First-principles data

## ScTe4, (100) film, about 13 Å thick, with S for the outermost Te
DFT-PBEsol results
⟨dNN⟩: 2.709 Å
vertical distance between the top and bottom atoms: 9.523 Å
nearest-neighbour distance from a substitution site to the rest of the slab: 2.515 Å

## tetragonal NiTiZr₂(110) surface in No. 99, 8.7 Å thick
DFT-PBEsol results
surface formation energy: 1.8 J/m2

## orthorhombic AuCu₂Co₂Hf₃ in No. 40
DFT-HSE06 results
N(E) within ~0.4 eV of EF: 0.480 states/eV per atom

## orthorhombic W₄NbTiN₆ in No. 25, P replacing N (site 1 of 4), sublattice concentration 1/12
PET-OMAD-S (machine-learned potential) results
ΔE_sub: 2.3 eV

## Cu3Au-type SnPt₃
DFT-HSE06 results
N(E) within ~0.4 eV of EF: 0.241 states/eV per atom

## monoclinic IrV₁₁ in No. 12, neutral vanadium vacancy (site 4 of 5), 24-atom supercell, V-rich conditions
DFT-r2SCAN results
E_f: 3.4 eV

## tetragonal Al₆IrLa in No. 123, Y replacing La, sublattice concentration 1/4
r²SCAN+SOC results
ΔE_sub: 0.5 eV

## monoclinic ordered Tl₈Al₀.₅Ga₀.₅ in No. 12
SOGGA results
remark: doubtful: it includes the strain energy of another functional's geometry
Tl₈Al–Tl₈Ga mixing energy (I4/mmm endmembers as reference): 0.006 meV/atom